gas-phase reaction NCl → N + Cl by a collision-limit estimate on ωB97M-V//PBE0-D3(BJ) (remark: not checked against measurements; unsure, as CCSD(T) disagrees) -> log10 of an upper bound on the high-pressure rate constant in s⁻¹ (200 °C) -15.6, log10 of an upper bound on the high-pressure rate constant in s⁻¹ (300 °C) -10.2, log10 of an upper bound on the high-pressure rate constant in s⁻¹ (400 °C) -6.4
an extra Al atom in amorphous CaMgSi2O6, charge +1, mean over cells' lowest sites by r²SCAN (remark: this method missed its lab check; a learned potential made the glass) -> distance from Al to its nearest atom 1.77 Å